{"formula": "Tl2AgU2Se6", "sg": "C2/m", "xc": "HSE06", "theoretical band-gap energy [eV]": 0.0}
{"formula": "Ag3BO3", "sg": "R32", "xc": "HSE06", "theoretical band-gap energy [eV]": 0.0}